Calculations on the gas-phase ion-pair formation e⁻ + SiH(OEt)3 → SiH(OEt)2⁺ + OEt⁻ + e⁻ with PBE0-D3(BJ)//ωB97X-D3(BJ) (remark: not checked against measurements) yield a thermochemical threshold energy at 0 K of 9.67 eV. Calculations on the N_O defect in indium gallium zinc oxide [P2/m] (ordered cations, at the O site with nearest neighbours 2 Ga + 2 Zn (d_avg = 1.99 Å), spin moment 2 μB in the +3 charge state and 1 μB in the +2 charge state) with HSE06 hybrid DFT (remark: one charge is never the lowest (negative U); the spin is unsure; an unsure charge correction) yield a transition level above valence band (+3/+2) of 1.05 eV and a transition level below conduction band (+3/+2) of 1.97 eV. Calculations on HfCl4 on H-terminated 4H-SiC(0001), all top-layer Si dangling bonds capped by H (1.02 intact molecules per nm²) with CCSD(T)-corrected RPA+rSE//r2SCAN+rVV10 (remark: not checked against measurements; the cluster correction is less sure than usual) yield an adsorption energy (negative if bound) of -0.30 eV. Calculations on the gas-phase protolysis MoF6 + N2H4 → Mo(NH2NH)F5 + HF with CCSD(T)//ωB97X-D3(BJ) (remark: the same calculation in ωB97M-V missed its lab check on transition metals' reaction enthalpies) yield a reaction enthalpy at 298 K of -54.6 kJ/mol. With r2SCAN+rVV10, we obtain for wurtzite AlN with Zn on 8.33% of the cation sites and Hf on 8.33% of the cation sites ((0001) film at -2% biaxial strain, one quasi-random Al40Zn4Hf4N48 cell) a mean Born effective charge of Al (perpendicular to c) of 2.57 e, a mean Born effective charge of Al (along c) of 2.71 e, a mean Born effective charge of Zn (perpendicular to c) of 1.74 e, a mean Born effective charge of Zn (along c) of 1.96 e, a mean Born effective charge of Hf (perpendicular to c) of 3.55 e and a mean Born effective charge of Hf (along c) of 4.10 e. With HSE06-D3//r2SCAN+rVV10, we obtain for the Ge(100)-(2×1) surface bearing one OH and one H per Ge–Ge dimer (all OH on the same side of the row) plus adsorbed atomic nitrogen (coverage 0.78 per nm², reacted: NH (with H from the surface, on Ge)) (remark: not checked against measurements; other products may be lower) a reactive adsorption energy from the gas (negative if exothermic) of -3.93 eV. With r2SCAN ΔSCF on HSE06 geometries, we obtain for an O atom (bonded to 3 Al at 1.80 to 1.96 Å; 2.7 Å from the defect's centre; 2.6 Å into the amorphous Al2O3 from the interface) at an O vacancy (charge +2; 3.3 Å into the amorphous Al2O3 from the interface) in a stack of Al2O3 on cation-terminated In0.5Ga0.5As(001) (remark: atoms' shifts narrowly missed their lab check; one small model of the interface; the alloy is an ordered stand-in) a core-level O 1s binding-energy shift (relative to the same atom without the defect) of 1.56 eV. With HSE06 hybrid DFT, we obtain for the (H_i + F_i) complex in monoclinic hafnium(IV) oxide [P2_1/c] (charge +1, spin 1/2, about C1 symmetry, nucleus: H with 1 O at 0.97 Å and 1 Hf at 2.41 Å, part of the defect, 4.39 Å from the atom with the most spin) an isotropic ¹H hyperfine coupling a of 0.14 MHz, an axial ¹H hyperfine coupling b (A∥ = a + 2b) of 0.83 MHz and a net spin on the atom (in its Voronoi cell) of 0.000 electrons. Calculations on wurtzite AlN with Zn on 33.3% of the cation sites and V on 16.7% of the cation sites (stress-free, one quasi-random Al24Zn16V8N48 cell, uniform polarization reversal through the layered hexagonal structure) with DFT (PBEsol) (remark: not checked against measurements) yield a switching barrier of 151.6 meV per formula unit, an energy of the reversed state relative to the start, with the dopants left in place of 2.5 meV per formula unit and a spontaneous polarization (half the charge switched along c) of 133.1 μC/cm². Calculations on a two-atom system of uncharged Na and Se in free space (lowest-energy state found, zero impact parameter, as a function of c.m. collision energy) with scalar-relativistic CCSD(T) (remark: not checked against measurements) yield a distance of closest approach (at 1000 eV) of 0.454 Å and a distance of closest approach (at 3000 eV) of 0.2992 Å. Calculations on Ge–Si bond cleavage in GeH2(SiH3)-SiH3 (a cluster model of SiGe) by aqueous F⁻ in the presence of NH4⁺ (3 additional explicit water molecules, 1 M preassociated etchant, direct pathway without adduct formation) with ωB97M-V/SMD//B3LYP-D4 (remark: this method missed its lab check; ωB97M-V's barriers for Ge and SiGe are far above those from measured etch rates) yield a Gibbs energy barrier at 25 °C (largest rise from the reactants or any minimum reached first) of 168.8 kJ/mol and a log10 of the Eyring rate per bond in s⁻¹ (25 °C, 1 mol/L of preassociated etchant) of -16.8. With ωB97M-V/SMD//B3LYP-D4 with 12 explicit outer waters, we obtain for the aqueous equilibrium [Ta(O2)(OH)4(H2O)]⁻ + H2O2 ⇌ [Ta(O2)2(OH)2(H2O)]⁻ + 2 H2O (ligand, in any protonation state: peroxide) (remark: not checked against measurements, and ωB97M-V/SMD's mean absolute error on binding constants is 1.8 log units) a log10 of the equilibrium constant at 25 °C of 5.6 and a standard Gibbs energy of reaction at 25 °C of -32.0 kJ/mol. Calculations on dinickel silicide [Pnma] (off-stoichiometric, +0.2 at.% Si) with r2SCAN + transition-state theory with r2SCAN vibrations (remark: this method missed its lab check on diffusion in compounds; a lower path may exist) yield a Arrhenius activation energy at 300 °C of the net-transport (not tracer) diffusivity of whole formula units (along c) of 1.11 eV, a log10 of the net-transport (not tracer) diffusivity of whole formula units in cm²/s at 100 °C (along c) of -23.2, a log10 of the net-transport (not tracer) diffusivity of whole formula units in cm²/s at 300 °C (along c) of -17.3, a log10 of the net-transport (not tracer) diffusivity of whole formula units in cm²/s at 400 °C (along c) of -15.9, a prefactor of the net-transport (not tracer) diffusivity of whole formula units (along c) of 3e-08 cm²/s and an activation volume of the net-transport (not tracer) diffusivity of whole formula units (along c) of -0.79 atomic volumes. Calculations on a C atom (bonded to 3 H and Si; one of 3 alike) of intact adsorbed SiMe3(OMe) on adsorbate-free Mo (110) facet (0.89 nm⁻² coverage) with r2SCAN ΔSCF on r2SCAN+rVV10 geometries (remark: not checked against measurements) yield an initial-state part of the C 1s shift (relative to C bonded to 3 H and Si in gaseous SiMe3(OMe), after adding the adsorbate-free surface's work function) of 1.63 eV. Calculations on gaseous In(NH2)2(NMe2) with PBE0-D3(BJ) yield a dipole moment of 1.94 D, a HOMO energy of -5.78 eV, a computed HOMO-LUMO gap of 4.74 eV, a zero-point energy of 343.6 kJ/mol, a standard entropy at 298 K of 424 J/(mol K) and a harmonic wavenumber of the strongest infrared band of 2955 cm-1. With B3LYP-D4/C-PCM with no outer waters, we obtain for [In(C2H7O7P2)(H2O)4]²⁺ dissolved in water (octahedral, singlet, ligand bound by 2 phosphoryl O, protonated at alcohol O and phosphoryl O ×3; ligand, in any protonation state: 1-hydroxyethane-1,1-diphosphonate) a shortest bond length from In to the ligand's phosphoryl O of 2.134 Å, a longest bond length from In to the ligand's phosphoryl O of 2.167 Å, a shortest bond length from In to water of 2.198 Å and a longest bond length from In to water of 2.207 Å. With PBEsol ΔSCF on r2SCAN+rVV10 geometries, we obtain for an N atom (in C12H33HfN4; bonded to H, 2 C and Hf; donating an H bond to O) of reacted Hf(NEtMe)4 (turned into C12H33HfN4 (with H from the slab, on O)) on α-quartz SiO2(0001) surface at a geminal hydroxyl coverage of 9.7 nm⁻² (0.70 nm⁻² coverage) (remark: not checked against measurements; other products may be lower) a core-level N 1s binding-energy shift (relative to N bonded to 2 C and Hf in gaseous Hf(NEtMe)4) of 2.46 eV. Calculations on initially bare anatase TiO2(101), after adsorbing 5.2 HBr per nm² (1.16 nm² cell) with r2SCAN+rVV10 (remark: from a provisional projection) yield a mean Br-Ti ICOHP (added Br bonded to 1 Ti) of -3.81 eV and a mean Br-Ti bond order ICOBI (added Br bonded to 1 Ti) of 0.88. Calculations on a 4-layer stack of BN in Ab Bc Cb Bc stacking (stacking notation starts at the bottom, capitals mark anions) with optB86b-vdW (remark: not checked against measurements) yield a valence band maximum relative to the vacuum above of -5.864 eV and a conduction band minimum relative to the vacuum above of -1.740 eV. Calculations on *TiHCl → *TiH + *Cl on the N/Ti-terminated TiN(100) facet with optB88-vdW//rev-vdW-DF2 (remark: this method puts whole depositions too far uphill) yield a reaction energy (each species adsorbed separately) of 1.50 eV. With ωB97M-V//ωB97X-D3(BJ), we obtain for the gas-phase dissociation Hf(MeCp)Me(OMe)⁻ → Hf(MeCp)(OMe) + CH3⁻ (remark: not checked against measurements; spin-contaminated; more diffuse functions might bind the anion more) a dissociation energy at 0 K of 3.11 eV. Calculations on *HCHO → *CH2 + *O on the Al/Ni-terminated NiAl(110) facet with optB88-vdW//rev-vdW-DF2 (remark: not checked against measurements) yield a reaction energy (each species adsorbed separately) of -0.46 eV. Calculations on the reaction TaH2Cl2(g) + e⁻ → TaH2Cl(g) + Cl⁻(g) with PBE0-D3(BJ)//ωB97X-D3(BJ) (remark: not checked against measurements) yield a thermochemical threshold energy at 0 K of 1.47 eV. Calculations on an O atom (bonded to 2 Si at 1.62 to 1.63 Å with an angle of 130°; 0.6 Å into the amorphous SiO2 from the interface) in a stack of nitrided 4H-SiC(11-20)/SiO2 stack with r2SCAN ΔSCF on HSE06 geometries (remark: atoms' shifts narrowly missed their lab check; one small model of the interface) yield a core-level O 1s binding-energy shift (relative to the mean line inside the amorphous SiO2) of -0.55 eV.